First-principles data

| Compound | System | Functional | Remark | Result |
|---|---|---|---|---|
| reaction Ni(CH3N(CH3)CH2C(CH3)O)* → Ni* + CH3N(CH3)CH2C(CH3)O* on Ni-terminated δ-Ni2Si(100) (axes b < a < c) | - | harmonic transition-state theory on optB88-vdW//rev-vdW-DF2 | the same calculation in rev-vdW-DF2 missed its lab check on barriers; no saddle, as the path falls straight to the products | log10 of the forward rate coefficient in s⁻¹ at 200 °C 8.8; log10 of the forward rate coefficient in s⁻¹ at 300 °C 9.5; log10 of the forward rate coefficient in s⁻¹ at 400 °C 9.9; log10 of the site-normalized backward rate constant in s⁻¹ at unit coverages, 300 °C 10.2 |
| amorphous Ga-Zn mixed oxide with a molar Ga-to-Zn ratio of 5:1 | Zn atom (neighbours O at 1.90, 1.90 and 2.11 Å; nearest metal Ga at 2.89 Å; 2.04 Å from the defect) at an O vacancy (charge +1; the missing O was bonded to 2 Ga and 1 Zn; nearest metals Ga at 1.8 Å, Zn at 2.0 Å, Ga at 2.7 Å, Ga at 3.2 Å and Ga at 3.7 Å) | LAK on r²SCAN geometries | not checked against measurements; a learned potential made the glass; the isotropic part lacks core polarization; this form is never the stable one in HSE06 | a_iso(⁶⁷Zn) 91.0 MHz; principal ⁶⁷Zn HFCC (smallest in magnitude) 84.0 MHz; ⁶⁷Zn hyperfine coupling A_yy (intermediate-magnitude principal value) 87.0 MHz; principal value of A(⁶⁷Zn) with the largest magnitude 103 MHz |
| amorphous In-Ga-Zn oxide (In:Ga:Zn = 3:1:2) | In atom (bonded to 5 O; to 6 O without the defect; 2.42 Å from the defect) at an O vacancy (charge +2; the missing O was bonded to 3 In and 1 Zn; nearest metals Zn at 1.9 Å, In at 2.3 Å, In at 2.4 Å, In at 2.6 Å and In at 3.4 Å) | r2SCAN | such values missed their lab check, which had only other elements; a learned potential made the glass; includes a lasting rearrangement of the glass; the sign means little, as η is near 1 | ¹¹⁵In nuclear quadrupole coupling constant (C_Q) 198 MHz; η (EFG) 0.93 |
| substitutional Na on the Mo site in freestanding 2H-MoS2 monolayer | - | r²SCAN+rVV10 | such values missed their lab check | (+/0) CTL above the VBM 0.04 eV; (+/0) CTL below the CBM 1.73 eV; vacuum-aligned ε(+1/0) -6.12 eV; (0/−) CTL above the VBM 0.91 eV; (0/−) CTL below the CBM 0.86 eV; vacuum-aligned ε(0/-1) -5.25 eV |